Simulation summary

GePSe (C2/m)
functional: r²SCAN+D3(BJ)
density: 4.286 g/cm³
mean distance to the nearest neighbour: 2.318 Å
lattice constant a: 11.59 Å
lattice constant b: 3.708 Å
lattice constant c: 6.620 Å
β of the conventional cell: 95.90 °

PtCoNi6 (Pmm2)
functional: PBEsol
density: 11.37 g/cm³
mean distance to the nearest neighbour: 2.451 Å
lattice constant a: 4.074 Å
lattice constant b: 5.024 Å
lattice constant c: 4.327 Å
mean distance from the Pt site to its 12 nearest neighbours: 2.524 Å

Na2CdSiSe4 (I-42m)
functional: PBEsol
density: 3.767 g/cm³
mean distance to the nearest neighbour: 2.467 Å
lattice constant a: 5.732 Å
lattice constant c: 13.48 Å
mean distance from the Na site to its 4 nearest neighbours: 2.825 Å

PrNiGe (P63/mmc)
functional: PBEsol
density: 8.082 g/cm³
mean distance to the nearest neighbour: 2.615 Å
lattice constant a: 4.160 Å
lattice constant c: 7.462 Å
mean distance from the Pr site to its 12 nearest neighbours: 3.041 Å

IrPtPd4Au2 (I4/mmm)
functional: r2SCAN
density: 16.21 g/cm³
mean distance to the nearest neighbour: 2.752 Å
lattice constant a: 3.949 Å
lattice constant c: 15.86 Å
mean distance from the Ir site to its 12 nearest neighbours: 2.756 Å

Cr13Sn3 (Pm-3m)
functional: PBEsol
remark: doubtful
density: 8.135 g/cm³
mean distance to the nearest neighbour: 2.496 Å
lattice constant a: 5.950 Å
mean distance from the Cr site to its first shell of neighbours: 2.707 Å

GaNi3 (R-3m)
functional: PBEsol
density: 9.281 g/cm³
mean distance to the nearest neighbour: 2.476 Å
lattice constant a: 5.013 Å
lattice constant c: 18.19 Å
mean distance from the Ga site to its 12 nearest neighbours: 2.500 Å

TlInCdGeS4 (I222)
functional: r2SCAN
density: 5.264 g/cm³
mean distance to the nearest neighbour: 2.532 Å
lattice constant a: 6.526 Å
lattice constant b: 7.779 Å
lattice constant c: 7.861 Å
mean distance from the S site to its 2 nearest neighbours: 2.408 Å

MgNi8 (I4/mmm)
functional: r2SCAN
density: 8.245 g/cm³
mean distance to the nearest neighbour: 2.436 Å
lattice constant a: 7.515 Å
lattice constant c: 3.522 Å
mean distance from the Ni site to its 12 nearest neighbours: 2.496 Å

Sc2CoAgAl4 (Amm2)
functional: r2SCAN
density: 4.483 g/cm³
mean distance to the nearest neighbour: 2.524 Å
lattice constant a: 6.784 Å
lattice constant b: 4.111 Å
lattice constant c: 9.686 Å
mean distance from the Co site to its 9 nearest neighbours: 2.610 Å

Ti6N6TeS2 (P-31m)
functional: PBEsol
density: 4.959 g/cm³
mean distance to the nearest neighbour: 2.122 Å
lattice constant a: 5.864 Å
lattice constant c: 6.330 Å
mean distance from the Ti site to its 4 nearest neighbours: 1.995 Å

AlBP2 (R3m)
functional: r2SCAN
density: 2.598 g/cm³
mean distance to the nearest neighbour: 2.097 Å
lattice constant a: 3.527 Å
lattice constant c: 35.50 Å
mean distance from the P site to its first shell of neighbours: 2.168 Å

TaNbMn (Imma), spins alternating (001) planes
functional: PBEsol
density: 11.75 g/cm³
mean distance to the nearest neighbour: 2.624 Å

Mn4Ni3Al (Immm)
functional: PBEsol
remark: doubtful
density: 7.918 g/cm³
mean distance to the nearest neighbour: 2.439 Å
lattice constant a: 3.518 Å
lattice constant b: 3.591 Å
lattice constant c: 14.04 Å
mean distance from the Ni site to its 14 nearest neighbours: 2.651 Å

AlRuO3 (Pm-3m)
functional: r2SCAN
density: 5.084 g/cm³
mean distance to the nearest neighbour: 2.090 Å
lattice constant a: 3.860 Å
mean distance from the Al site to its 12 nearest neighbours: 2.729 Å

Cs4Sn2Cl4IBr3 (Amm2)
functional: r2SCAN
density: 3.709 g/cm³
mean distance to the nearest neighbour: 3.107 Å
lattice constant a: 7.885 Å
lattice constant b: 7.884 Å
lattice constant c: 18.40 Å
mean distance from the Sn site to its 6 nearest neighbours: 2.865 Å

Mn2Ni2Al7 (C2/m)
functional: r2SCAN
remark: doubtful: the cells may be in different spin or electronic states, so their differences needn't come from the stated change
density: 4.732 g/cm³
mean distance to the nearest neighbour: 2.360 Å
lattice constant a: 5.959 Å
lattice constant b: 7.852 Å
lattice constant c: 6.381 Å
β of the conventional cell: 101.9 °

CoAgSb6 (R-3)
functional: PBEsol
density: 7.821 g/cm³
mean distance to the nearest neighbour: 2.540 Å
lattice constant a: 6.398 Å
lattice constant c: 16.13 Å
mean distance from the Sb site to its first shell of neighbours: 2.502 Å

PtTeSe (P-3m1)
functional: rev-vdW-DF2
density: 9.769 g/cm³
mean distance to the nearest neighbour: 2.629 Å
lattice constant a: 3.936 Å
lattice constant c: 20.36 Å
mean distance from the Pt site to its 6 nearest neighbours: 2.634 Å

Mg2Cu (Fm-3m)
functional: r2SCAN
density: 3.081 g/cm³
mean distance to the nearest neighbour: 2.698 Å
lattice constant a: 6.230 Å
mean distance from the Cu site to its 8 nearest neighbours: 2.698 Å

CsRbAgBi (Ama2)
functional: HSE06
density: 5.152 g/cm³
mean distance to the nearest neighbour: 3.345 Å
lattice constant a: 6.883 Å
lattice constant b: 8.678 Å
lattice constant c: 11.55 Å
shortest distance from Bi to another atom: 2.792 Å

Cu4Mg2SiGeS8 (Amm2)
functional: r2SCAN
density: 3.628 g/cm³
mean distance to the nearest neighbour: 2.247 Å
lattice constant a: 7.644 Å
lattice constant b: 7.648 Å
lattice constant c: 10.33 Å
mean distance from the Mg site to its 4 nearest neighbours: 2.456 Å

Sn3ZrS3Se5 (Cm)
functional: r²SCAN+D3(BJ)
density: 5.190 g/cm³
mean distance to the nearest neighbour: 2.624 Å
lattice constant a: 25.16 Å
lattice constant b: 3.752 Å
lattice constant c: 6.552 Å
β of the conventional cell: 103.9 °

Co4Ni5In (P4/mmm)
functional: PBEsol
density: 9.408 g/cm³
mean distance to the nearest neighbour: 2.459 Å
lattice constant a: 2.566 Å
lattice constant c: 17.26 Å
mean distance from the Ni site to its 12 nearest neighbours: 2.527 Å